Computed values

* Nb2S3Te (space group Pmn21), free-standing 2D crystal, 3-layer: r²SCAN density of states within about 0.2 eV of the Fermi level 0.692 states/eV per atom